Task: estimate the r2SCAN+rVV10 result for Ba7 Hf4 O17 [No. 15].
Answer: shear modulus 75 GPa and Young's modulus 189 GPa

Task: estimate the r2SCAN+rVV10 result for Hf1 Mg1 Pt2 Sb2 [No. 115].
Answer: shear modulus 56 GPa and Young's modulus 145 GPa

Q: What does r2SCAN+rVV10 give for Pd2 Pt4 Te11 [No. 164]?
A: The shear modulus is 23 GPa and the Young's modulus is 60 GPa.

Task: estimate the r2SCAN result for Nb3 O8 Tl1 [No. 35].
Answer: shear modulus 66 GPa and Young's modulus 171 GPa

Task: estimate the r2SCAN result for P1 S4 Zr3 [No. 166].
Answer: shear modulus 23 GPa and Young's modulus 56 GPa

Q: What does r2SCAN give for Ti9C6Bi2 [C2/m]?
A: The shear modulus is 91 GPa and the Young's modulus is 227 GPa.

Task: estimate the r2SCAN result for Mo1 O8 Sb2 [No. 4].
Answer: shear modulus 78 GPa and Young's modulus 187 GPa

Q: What does r2SCAN+rVV10 give for In1 Li1 S5 Zn3 [No. 1]?
A: The shear modulus is 27 GPa and the Young's modulus is 71 GPa.